First-principles data

compound, symmetry, system, functional, remark, result
Bi6O8S, "R-3, rhombohedral", -, PBEsol, -, bulk modulus 33 GPa
Ga4N3P, "P3m1, trigonal", -, LDA, -, volume 13 Å³ per atom
NiAl3, "C2/m, monoclinic", -, PET-OMAD-S (machine-learned potential), -, lowest optical phonon at the zone centre (negative if imaginary) 98.73 cm⁻¹
Ca2Ag6AlGa3, P-6m2, -, r2SCAN, -, bulk modulus 76 GPa
NaRhF6, "R-3, rhombohedral", ε_biax = -2.4% in the (0001) plane, AM05, -, net magnetic moment 0.2 μB per atom
K2PbTiTe4, "P2/m, monoclinic", -, HSE06, doubtful, mean electron effective mass 0.59 electron masses
Fr2Cs3RbH6, "Cm, monoclinic", -, r²SCAN+D3(BJ)-ATM+SOC, doubtful, hole mass (harmonic mean over directions) 0.726 m_e
Ga3SeS, "P2/m, monoclinic", -, PBEsol, -, bulk modulus 49 GPa
LiHgBiF6, "P3, trigonal", +0.5% axial strain in the [0001] direction, HSE06, -, calculated smallest direct gap 5.500 eV
CuInAl3GaO8, "R3m, rhombohedral", -, MACE-MPA-0 (machine-learned potential), -, formation energy -2.3 eV per atom
InGaV2O8, "C2/m, monoclinic", -, PBEsol, -, shear modulus (Hill average) 49.23 GPa; Young's modulus (Hill average) 125.2 GPa; highest zone-centre vibration of the computed cell 942.9 cm⁻¹; energy of mixing from InVO4 and GaVO4 in the Cmcm structure -0.958 meV/atom; Poisson's ratio (Hill average) 0.272; longitudinal speed of sound in a polycrystal 5.857 km/s
Cd3Al2Te6, "R3, rhombohedral", -, mTASK, -, calculated smallest direct gap 2.873 eV
Hf2ZrTiN4, "Pmmm, orthorhombic", -, HSE06, -, formation energy -1.8 eV per atom
Pb3Sn2SeTe4, "R-3m, rhombohedral", -, LDA, without LO-TO splitting, highest zone-center phonon frequency 138 cm⁻¹
Ti3C2As, "P63/mmc, hexagonal", -, PBEsol, -, lowest optical phonon at the zone centre (negative if imaginary) 98.48 cm⁻¹; resistivity from phonons at 300 K (in the basal plane) 43.41 μΩ cm; resistivity from phonons at 300 K (along c) 31.66 μΩ cm; electron-phonon coupling constant λ 0.675; electrons' mean free path at 300 K 3.486 nm
SnGe3STe3, Pm, -, PBEsol, -, volume 26 Å³ per atom